Calculated properties

PBEsol run on Zn2RuY3 [P4/mmm] finished: lowest optical phonon frequency at Γ (imaginary shown as negative) = 72.96 cm-1
MS1 run on NbSiBi [P4/nmm] finished: ΔHf = -0.17 eV/atom
GW (G0W0@r²SCAN) run on Zn4Se2STe [Cm] finished: computed energy gap = 2.08 eV
PET-OMAD-S (machine-learned potential) run on Cd4ZnHgSe6 [Cm] finished: B0 = 52 GPa
r²SCAN+D3(BJ) run on NbAl2KO6 [C2/m] finished: electron effective mass = 1.90 m₀
LDA run on Al3CoY3Si2 [P-62m] finished: ΔHf = -0.79 eV/atom
rSCAN run on AsPTe3 [P2/m] (remark: doubtful: it includes the strain energy of another functional's geometry) finished: ΔHf = 0.12 eV/atom
PET-OMat-S (machine-learned potential) run on WZr2Si6 [C222] finished: ΔHf = -0.43 eV/atom